First-principles data

formula	space group	functional	result	expt.
rhombohedral NaSbTe$_2$	R$\bar{3}$m	DFT-r2SCAN	net spin moment 0.0 Bohr magnetons per atom	-
trigonal Rb$_2$YTiCl$_6$	P$\bar{3}$m1	r2SCAN+U	formation energy per atom -2.2 eV atom⁻¹	-
rhombohedral GdI$_3$ (gadolinium iodide)	R$\bar{3}$	r2SCAN+rVV10	volumetric mass density 5.20 g/cm³; energy above the convex hull of competing phases -183 meV atom⁻¹; cohesion energy 3.76 eV atom⁻¹	GdI3 (BiI3 type, R-3): density 5.22 g/cm³ (doped with 2% Ce)
SrLaZn2	Fm-3m	DFT-r2SCAN	volumetric mass density 5.38 g/cm³; energy above the convex hull of competing phases 55 meV atom⁻¹; cohesion energy 2.41 eV atom⁻¹; DOS at E$_F$ 0.60 per eV per atom	-